Calculated properties

At the r²SCAN+rVV10 level, the reaction Ru(tmm)(CO)3 → Ru(tmm)(CO)2* + CO* (Ru(tmm)(CO)3 = tricarbonyl(trimethylenemethane)ruthenium) at a full inhibitor layer of benzaldehyde (bound by benzaldehyde → C7H5O* + ½ H2; 2.5 per nm²), less one molecule per cell, on bare Ru(0001) (1.57 nm² cell) (remark: the inhibitors move aside, over an unknown barrier) shows a reacting Ru-C distance at the transition state (shorter of two) of 2.18 Å, a reacting Ru-C distance at the transition state (longer of two) of 2.91 Å and a reacting Ru-Ru distance at the transition state of 2.89 Å.